Calculated properties

At the GGA-PBEsol level, rhombohedral WNb₃HfC₅ (R3m, #160) (-1% (0001) biaxial strain) shows a V/N of 10.9 Å3/atom. At the GFN1-xTB (tight binding) level, InGa2P3 (Imm2) (at 8 GPa) shows a V/N of 21.4 Å3/atom.